Simulation summary

| Crystal | Space group | Method | Remark | ΔH<sub>mix</sub> relative to Zr<sub>3</sub>SiO<sub>8</sub> (P-43m) and Hf<sub>3</sub>SiO<sub>8</sub> (P-43m) [meV/atom] |
|---|---|---|---|---|
| Zr<sub>3</sub>Hf<sub>3</sub>Si<sub>2</sub>O<sub>16</sub> | F222 | PBE | doubtful: it includes the strain energy of another functional's geometry | 0.342 |